Formula, Method, Valence band complexity factor N_v*K* from HSE06, HSE06 hole effective mass along the lightest direction [m_e], HSE06-calculated hole mass m_h along the highest-mass direction [m_e], Minimum vertical separation between the two highest valence bands near the VBM (HSE06) [eV], Assured N_v*K* for holes (HSE06), Assured hole DOS mass m_dh calculated with the HSE06 hybrid functional [m_e]
tetragonal AgInS2, DFT-HSE06, 1.1, 0.55, 1.04, 0.10, 1.1, 0.86